1. Ca<sub>3</sub>LaIr in P4/mmm, #123: r2SCAN magnetization M 0.00 μB/atom
2. Hf<sub>3</sub>B<sub>2</sub>N<sub>2</sub> in R-3m, #166: r2SCAN modulus of elasticity in shear 201 GPa, Young's modulus 482 GPa
3. Ca<sub>2</sub>Pb<sub>3</sub>O<sub>8</sub> in C2/m, #12, temperature: 300: Boltzmann equation in PET-MAD, on a structure that the potential relaxed and DFT didn't average phonon thermal conductivity at room temperature from Boltzmann transport with an ML potential 5.91 W m-1 K-1, lattice thermal conductivity along the most conductive direction at room temperature from the Boltzmann transport equation with a machine-learned potential 6.91 W m-1 K-1, lowest directional lattice thermal conductivity at room temperature from the Boltzmann transport equation with a machine-learning interatomic potential 4.46 W m-1 K-1, lattice thermal conductivity anisotropy ratio κ<sub>max</sub>/κ<sub>min</sub> at room temperature (BTE, machine-learned potential) 1.55, isotopically pure mean κ<sub>L</sub> at room temperature (MLIP, BTE) 5.93 W m-1 K-1, mean relative phonon linewidth at room temperature (BTE, machine-learning potential) 1.99 %
4. BiVO<sub>4</sub> in P2<sub>1</sub>/c, #14: r2SCAN+U E<sub>form</sub> -2.03 eV per atom
5. TiTe<sub>5</sub> in Cmcm, #63: r2SCAN+D4 volumetric mass density 5.87 g/cm3, decomposition energy ΔE<sub>d</sub> (compound minus competing phases) 4 meV atom⁻¹, N(E<sub>F</sub>) 0.10 per eV per atom
6. ReSeS in P-1, #2, temperature: 300, mass of: S, mass: 79.0: Boltzmann equation in r2SCAN+rVV10, with S's mass set to 79 coherence fraction κ<sub>C</sub>/(κ<sub>P</sub> + κ<sub>C</sub>) at room temperature from r2SCAN BTE calculations with one element's mass modified 0.00 %, relative weight of four-phonon processes in the scattering of heat-conducting phonons at room temperature after changing the mass of one atomic species (r2SCAN Boltzmann transport) 2.0 %, phonon MFP at 50% κ<sub>L</sub> accumulation at room temperature from the r2SCAN BTE with the atomic mass of one element modified 132.8 nm, κ<sub>ph</sub>,a (300 K, r2SCAN BTE, modified mass for one atomic species) 38.31 W m-1 K-1, r2SCAN lattice thermal conductivity κ<sub>lat</sub> in the b direction at room temperature from the Boltzmann transport equation with one element's mass altered 32.39 W m-1 K-1, κ<sub>L</sub> along c at room temperature (r2SCAN BTE, mass of one atomic species changed) 4.98 W m-1 K-1
7. Cs<sub>2</sub>TlAsTe<sub>3</sub> in P2<sub>1</sub>3, #198, temperature: 300: Boltzmann equation in r2SCAN+rVV10 κ<sub>l</sub>,avg (300 K, phonon BTE, r2SCAN) 0.21 W m-1 K-1, minimum over directions of the lattice thermal conductivity κ<sub>l</sub> at room temperature from r2SCAN Boltzmann transport 0.21 W m-1 K-1, κ<sub>ph</sub> anisotropy ratio (max/min, 300 K, r2SCAN-BTE) 1.00, mode-averaged phonon linewidth normalized by frequency at room temperature in r2SCAN with van der Waals corrections 6.4 %, proportion of κ<sub>lat</sub> due to interband phonon tunnelling at room temperature (r2SCAN with vdW interactions) 57 %
8. ordered K<sub>0.5</sub>Na<sub>0.5</sub>NiO<sub>2</sub> in P2<sub>1</sub>/c, #14: r2SCAN+U phonon mean free path at 50% cumulative lattice thermal conductivity at room temperature (BTE, r2SCAN+U) 17.5 nm, relative weight of four-phonon processes in the scattering of heat-conducting phonons at room temperature (r2SCAN+U Boltzmann transport) 10.0 %
9. Mg<sub>4</sub>RhCu<sub>6</sub>P<sub>6</sub> in Im-3m, #229: PBEsol cell volume per atom 13.7 Å³ per atom
10. ZnBe<sub>3</sub>Se<sub>4</sub> in P-43m, #215, carriers: holes: full matrix elements in PBEsol, on HSE06's bands hole mobility μ<sub>h</sub> (full matrix elements) 130 cm²/(V s)
11. LiMgPtSn in F-43m, #216: r2SCAN bulk modulus 98 GPa
12. ZnAl in R-3m, #166: r2SCAN, from the optical spectrum Drude plasma energy ħω_p 10.44 eV
13. YZnAsO in R-3m, #166: HSE06 with spin-orbit coupling where it matters, over all directions electron band mass 0.39 m_e
14. CdZnInOF5 in Cmmm: r2SCAN+rVV10 volumetric mass density 5.62 g/cm3, decomposition energy ΔE<sub>d</sub> (compound minus competing phases) 67 meV atom⁻¹, atomisation energy per atom 3.87 eV per atom
15. Ba<sub>2</sub>Ta<sub>5</sub>Nb<sub>10</sub>O<sub>32</sub> in P1, #1: r2SCAN cell volume per atom 12.8 Å³ per atom
16. Os3GaAlGe3 in P-4, (001) surface: r2SCAN work function φ 4.56 eV
17. Th<sub>3</sub>P<sub>4</sub> (310) surface in I-43d, #220: r2SCAN (remark: may be polar) specific surface energy 1.31 J m⁻²
18. HfTa<sub>6</sub>Mo<sub>5</sub> in P4/mmm, #123: PBEsol bulk modulus 218 GPa
19. Cu<sub>2</sub>Au (131) surface in Cmmm, #65: r2SCAN specific surface energy 1.24 J m⁻²
20. YNiAl2 in Cmcm, (130) surface, no spin: r2SCAN specific surface energy 1.58 J m⁻²
21. Be<sub>2</sub>Hf<sub>7</sub>O<sub>16</sub> in Fm-3m, #225: r2SCAN E<sub>form</sub> -3.18 eV per atom
22. NaC<sub>4</sub> in Pmma, #51: r2SCAN+rVV10 cell volume per atom 10.4 Å³ per atom
23. Mo<sub>2</sub>TcSi (211) surface in P4<sub>2</sub>/mmc, #131: r2SCAN specific surface energy 2.53 J m⁻²
24. Be<sub>3</sub>SiSb<sub>2</sub>Te<sub>2</sub> in P-4m2, #115: HSE06 computed smallest direct gap 1.56 eV, computed E<sub>g</sub> (with SOC) 1.25 eV